RbCa<sub>4</sub>P<sub>2</sub>As (space group P4/mmm, no. 123) was studied in HSE06, where its volume per atom equals 35 Å^3/atom.
ordered Al<sub>0.25</sub>In<sub>0.75</sub>P<sub>0.75</sub>Sb<sub>0.25</sub> (space group Pm, no. 6) was studied in r2SCAN, where its heat of formation equals -0.4 eV/atom.
BaSrHgSb<sub>2</sub> (space group Cmc2<sub>1</sub>, no. 36) was studied in HSE06, where its calculated minimum direct band gap equals 0.581 eV and its directionally averaged hole effective mass (harmonic mean) equals 0.179 mₑ.
Na<sub>2</sub>CdSiS<sub>2</sub>Se<sub>2</sub> (space group Fmm2, no. 42) was studied in r2SCAN, where its minimum optical phonon frequency ω<sub>min</sub> at the Γ point (imaginary modes negative) equals 47.29 cm-1.
NbPt2S2Se4 (space group P3m1) was studied in GFN1-xTB (tight binding) (remark: without LO-TO splitting), where its top zone-centre optical mode equals 271 cm-1.
ordered Bi<sub>2</sub>AsTe<sub>0.5</sub>Se<sub>1.5</sub> (space group Cm, no. 8) was studied in MS2 (remark: doubtful: the gap is so narrow that the bands may be crossed or inverted), where its calculated bandgap energy equals 0.1 eV.
ordered Cd<sub>0.4</sub>Hg<sub>0.4</sub>Zn<sub>0.2</sub>S (space group Cm, no. 8) was studied in revPBE0, where its volume per atom equals 25 Å^3/atom.
Ta<sub>2</sub>WTiC<sub>2</sub> (space group Pm, no. 6) was studied in LAK, where its electronic density of states near the Fermi level (within about 0.2 eV) equals 0.257 states/eV per atom.